Computed values

MgZrTeO6 (P312, no. 149), (11-20) plane strained biaxially by +2%; DFT-r2SCAN; strain energy: 5.191 meV atom⁻¹; direction-averaged in-plane stress σip (positive for tension): 3.246 GPa
Mg3Te2S (Cc, no. 9), (001) plane strained biaxially by +1.5%; DFT-r2SCAN; strain energy: 3.321 meV atom⁻¹; direction-averaged in-plane stress σip (positive for tension): 1.183 GPa
antiperovskite Ca3SnO (Pm-3m), +2.25% biaxial strain in the (110) plane; DFT-r2SCAN; strain energy: 9.918 meV atom⁻¹; direction-averaged in-plane stress σip (positive for tension): 3.031 GPa
alpha-BeO, +2% [11-20] uniaxial strain, lateral dimensions fixed; DFT-PBEsol; strain energy: 3.240 meV atom⁻¹; axial stress under uniaxial loading (tensile positive): 8.258 GPa
ScGa2AlN4 (P3m1), -3% biaxial strain in the (0001) plane; DFT (LDA); strain energy: 25.80 meV atom⁻¹; direction-averaged in-plane stress σip (positive for tension): -12.30 GPa
L12 FePt3, +3% [110] uniaxial strain, lateral dimensions fixed; MEAM (force field) (remark: not the ground state); strain energy: 13.12 meV atom⁻¹; axial stress under uniaxial loading (tensile positive): 9.332 GPa
MgSc2GeO6 (P-3m1, no. 164), (0001) plane strained biaxially by -0.8%; LDA+SOC; strain energy: 0.899 meV atom⁻¹; direction-averaged in-plane stress σip (positive for tension): -1.606 GPa
WPt2Cu (P4/mmm, no. 123), biaxially strained by +1.5% in the (100) plane, cell otherwise fixed; PET-OMAD-S (machine-learned potential); strain energy: 9.860 meV atom⁻¹; direction-averaged in-plane stress σip (positive for tension): 7.116 GPa
Mg2Pb3S3Se2 (R-3m), +1% biaxial strain in the (10-10) plane; DFT-PBEsol; strain energy: 1.475 meV atom⁻¹; direction-averaged in-plane stress σip (positive for tension): 0.998 GPa
SnCd4Se5 (I-4), +3% biaxial strain in the (001) plane; DFT-PBEsol; strain energy: 4.874 meV atom⁻¹; direction-averaged in-plane stress σip (positive for tension): 0.854 GPa
Ga2At3 (I41/amd), -1.5% biaxial strain in the (110) plane; DFT-r2SCAN; strain energy: 1.473 meV atom⁻¹; direction-averaged in-plane stress σip (positive for tension): -0.433 GPa
B7P2As3Sb2 (R3m), +3.6% biaxial strain in the (11-20) plane, other dimensions held; GFN1-xTB (tight binding); strain energy: 38.18 meV atom⁻¹; direction-averaged in-plane stress σip (positive for tension): 11.38 GPa
Sn2HfSiO6 (R3, no. 146), biaxially strained by -3% in the (0001) plane, cell otherwise fixed; rVV10; strain energy: 23.17 meV atom⁻¹; direction-averaged in-plane stress σip (positive for tension): -8.369 GPa
Fe2CrCSn (P4/mmm, no. 123), +3% uniaxial strain parallel to [001]; PET-OMat-S (machine-learned potential); strain energy: 8.344 meV atom⁻¹; axial stress under uniaxial loading (tensile positive): 7.195 GPa
β-NaS, (0001) plane strained biaxially by +2%; DFT (LDA); strain energy: 3.533 meV atom⁻¹; direction-averaged in-plane stress σip (positive for tension): 1.587 GPa
HgPtCl6 (C2/m, no. 12), +1.5% uniaxial strain parallel to [001]; rVV10; strain energy: 0.433 meV atom⁻¹; axial stress under uniaxial loading (tensile positive): 0.367 GPa